r2SCAN on HSE06 geometries predicts that Cr on Al's site in wurtzite AlN (P63mc) (charge -2, spin 5/2, about C3v symmetry, nucleus: Al with 4 N at 1.87 to 1.90 Å, 5.3 Å from the atom with the most spin, mean of 6 alike) (remark: the isotropic part lacks core polarization) has an isotropic ²⁷Al HFCC of 1.70 MHz and a ²⁷Al dipolar hyperfine coupling b (A∥ = a_iso + 2b) of 0.18 MHz.

r2SCAN on HSE06 geometries predicts that Zr at the Al position paired with Ge at the Al position in alpha-aluminum(III) oxide (R3̄c, #167) (charge +1, spin 1/2, about C3 symmetry, nucleus: Al with 6 O at 1.82 to 2.06 Å, 2.92 Å from the atom with the most spin, mean of 3 alike) (remark: this charge is never the stable one; the isotropic part lacks core polarization) has an isotropic ²⁷Al HFCC of -4.21 MHz and a ²⁷Al dipolar hyperfine coupling b (A∥ = a_iso + 2b) of 0.48 MHz.